First-principles data

Ni₂PdSn in I4/mmm, with the lattice vectors of Ni₂AuSn; HSE; density of electronic states g(E) within roughly 0.4 eV on either side of the Fermi level: 0.469 states/eV per atom
TiMo₃ in P4/mmm; r²SCAN; θD from elastic constants: 424.7 K